W<sub>3</sub>MoS<sub>8</sub> in Imm2, -1% (010) biaxial strain
functional: GFN1-xTB (tight binding)
remark: doubtful: it relaxed to a cell whose proportions differ from the given one's by over 8%
volume per atom: 16.9 Å³ per atom

C<sub>6</sub>H<sub>16</sub>Al<sub>2</sub>Cl<sub>4</sub>N<sub>2</sub> in P-1, -1% axial strain in the [010] direction
functional: rVV10
volume per atom: 11.0 Å³ per atom